First-principles data

According to RPBE, a single Ti adatom on Ni(111) under 1.5% of biaxial compression has a d$_{min}$(adatom–Ni) at the saddle point of the lowest-energy hopping path of 2.17 Å, a z$_{TS}$ − z$_{top}$(clean) for the lowest-barrier hop of 1.67 Å, a net atomic charge from Bader analysis at the saddle of the easiest hop of 1.06 e and a Hirshfeld spin moment (absolute value) of the diffusing adatom at the top of the lowest hopping barrier of 0.50 μ_B.